- bare (100) face of TiN, surface Ti atom (bonded to 5 N, and to F of the adsorbate; 0.1 Å below the adsorbate-free surface's top heavy atom) beside reacted hexafluorobutadiene (split into C4F5 (on Ti) and F (on Ti)), coverage 0.86 per nm²: r2SCAN on r2SCAN+rVV10 geometries (remark: other products may be lower) ground-state Bader charge of Ti 1.88 e, final-state partial charge on Ti from Bader analysis, including the charge of the core hole 1.50 e
- Ta2N [P-31m], Ti migration by the interstitial mechanism: r²SCAN net atomic charge of Ti from Bader analysis, lowest-energy state 0.69 e, magnetic moment of Ti in the lowest-energy state 0.0 μ_B, relaxation volume in the lowest-energy state 21.1 Å^3, shortest Ti-N distance in the lowest-energy state 1.98 Å, shortest Ti-Ta distance in the lowest-energy state 2.16 Å
- Mo [Im-3m], Ti on Mo's site at the top of the slip by 1/2[11-1] on (112): r²SCAN Bader charge of Ti at the site nearest the fault plane 1.15 e, nearest-neighbour distance of Ti at the site closest to the fault plane 2.728 Å, Bader charge on Ti in the bulk-like region far from the fault 1.20 e, dNN(Ti) far from the fault 2.741 Å, defect relaxation volume away from the fault, in the bulk-like region -0.2 Å^3
- cubic Pt [Fm-3m], Pt-site Ti at the energy barrier top for 1/6[11-2] shear on (111): r²SCAN Bader charge of Ti at the site nearest the fault plane 1.71 e, nearest-neighbour distance of Ti at the site closest to the fault plane 2.717 Å, Bader charge on Ti in the bulk-like region far from the fault 1.71 e, dNN(Ti) far from the fault 2.732 Å, defect relaxation volume away from the fault, in the bulk-like region -0.8 Å^3
- antiferrodistortive TiSrO3, W_Ti, charge +2, atom: Ti with 6 O at 1.93 to 1.98 Å, 5.5 Å from the defect: r²SCAN ground-state Bader charge of Ti 2.30 e, Ti Bader charge variation ΔQ with respect to the perfect lattice 0.01 e
- clean (001)-oriented C54 TiSi2 surface, surface Ti atom (bonded to 7 Si, and to F of the adsorbate; 0.1 Å above the adsorbate-free surface's top heavy atom) beside intact adsorbed MoF6, coverage 0.64 per nm²: r2SCAN on r2SCAN+rVV10 geometries (remark: the thin slab distorts; the surface is metastable, as it has a lower form; partly dissociated, with a bond stretched by over 18%; at best metastable, as a reacted form is lower; a bond of the surface opens) ground-state Bader charge of Ti 1.39 e, final-state partial charge on Ti from Bader analysis, including the charge of the core hole 0.99 e
- fluorinated anatase TiO2(101), with 5.2 terminal F and 5.2 bridging F per nm², surface Ti atom (bonded to 2 F and 4 O; 1.7 Å below the surface's top heavy atom; one of 6 alike): r2SCAN on r2SCAN+rVV10 geometries (remark: less sure, as electrons probably drifted into a level that the hole pulls down) final-state partial charge on Ti from Bader analysis, including the charge of the core hole 2.20 e
- CuAl2 [I4/mcm], Ti-F pair (Ti on Al's site and interstitial F), θ phase structure, 96-site supercell, 3.93 Å apart, sharing 1 host neighbour, F beside 2 Al: r²SCAN (remark: leaves out electrons at density maxima between the atoms) QTAIM atomic charge q(Ti) 1.13 e, QTAIM atomic charge q(F) -1.02 e